Calculated properties

As measured, Ta2O5 (phase not stated) has a formation enthalpy of -489 kcal/mol (298 K). DFT (PBEsol) predicts that Ta2O5 (Cmmm) has a formation energy from the elements of -2.90 eV/atom.

PBEsol+D3(BJ) predicts that BaSrCdP2 (Cmc21) (remark: doubtful: it includes the strain energy of another functional's geometry) has a formation energy from the elements of -0.94 eV/atom.

DFT (PBEsol) gives H8Co3P2O12 (P21/c) a formation energy from the elements of -1.34 eV/atom.

DFT (PBEsol) gives MgHg3Se3Te (Pmm2) a formation energy from the elements of -0.31 eV/atom.

DFT (PBEsol) gives MnAuZn6 (P4/mmm) (ferromagnetic order) a formation energy from the elements of -0.06 eV/atom.

DFT-LDA predicts that LiIrS2 (P-3m1) has a formation energy from the elements of -0.91 eV/atom.

DFT (PBEsol) gives CuFe3Ni3 (R3m) (remark: doubtful) a formation energy from the elements of 0.06 eV/atom.

hybrid DFT (HSE06) gives Cu3Ag (Pmm2) a formation energy from the elements of 0.08 eV/atom.

SCAN+rVV10 predicts that ordered WSe1.5Te0.5 (P-6m2) (remark: doubtful: it includes the strain energy of another functional's geometry) has a formation energy from the elements of -0.37 eV/atom.

rev-vdW-DF2 gives H4PbNCl3 (R3) a formation energy from the elements of -0.84 eV/atom.

DFT-LDA predicts that NbWS2Se2 (Pm) (remark: doubtful: it includes the strain energy of another functional's geometry) has a formation energy from the elements of -0.92 eV/atom.

hybrid DFT (HSE06) predicts that Ag2SiSe3 (Cmc21) has a formation energy from the elements of -0.37 eV/atom.

DFT-LDA predicts that NiGe (P213) (remark: doubtful: it includes the strain energy of another functional's geometry) has a formation energy from the elements of -0.23 eV/atom.

PET-OMat-S (machine-learned potential) predicts that Nb4Ge3 (I4/mmm) has a formation energy from the elements of -0.27 eV/atom.

LAK predicts that MoIrSi (Pnma) (remark: doubtful: it includes the strain energy of another functional's geometry) has a formation energy from the elements of -0.56 eV/atom.

PET-OMat-S (machine-learned potential) predicts that InGa3P2Sb2 (I-4m2) has a formation energy from the elements of -0.17 eV/atom.

DFT (PBEsol) predicts that BaSrIrO4 (Cmcm) has a formation energy from the elements of -2.00 eV/atom.

optPBE-vdW gives AgInTeSe (P1) (P1 ordering, 58% unlike pairs) (remark: doubtful: it includes the strain energy of another functional's geometry) a formation energy from the elements of -0.31 eV/atom.

RPA@PBEsol predicts that VCu3 (Fm-3m) (remark: doubtful: it includes the strain energy of another functional's geometry) has a formation energy from the elements of 0.13 eV/atom.

DFT (PBEsol) gives ScCoBC (Pm) (Pm ordering, 33% unlike pairs) a formation energy from the elements of -0.36 eV/atom.

RPA@r2SCAN gives ZnY2SiN4 (I-42m) (remark: doubtful: it includes the strain energy of another functional's geometry) a formation energy from the elements of -1.04 eV/atom.

PET-OMat-S (machine-learned potential) predicts that HfZr2TiN2 (Amm2) has a formation energy from the elements of -1.29 eV/atom.

LAK predicts that ScRuSn5 (P4/mmm) (remark: doubtful: it includes the strain energy of another functional's geometry) has a formation energy from the elements of 0.03 eV/atom.

DFT (PBEsol) gives Zr2HfTaC2N2 (C2/m) a formation energy from the elements of -1.35 eV/atom.

vdW-DF predicts that Co5Ag3 (P3m1) (ferromagnetic order) (remark: doubtful: it includes the strain energy of another functional's geometry) has a formation energy from the elements of 0.37 eV/atom.

r2SCAN+rVV10 predicts that TiFe2In (P4/mmm) (remark: doubtful) has a formation energy from the elements of -0.04 eV/atom.

DFT (PBEsol) gives β-SrGeP2O8 a formation energy from the elements of -2.45 eV/atom.

DFT (PBEsol) gives MgAu5Ag2 (I4/mmm) a formation energy from the elements of -0.24 eV/atom.

vdW-DF-C09 predicts that HfCu4Zn (F-43m) has a formation energy from the elements of -0.20 eV/atom.

hybrid DFT (HSE06) gives ScB6As7 (R3) a formation energy from the elements of -0.03 eV/atom.

PET-OMAD-S (machine-learned potential) gives MgHg7Te8 (I-42m) a formation energy from the elements of -0.22 eV/atom.

RPA@r2SCAN predicts that ordered In0.25Al0.75P (P3m1) has a formation energy from the elements of -0.67 eV/atom.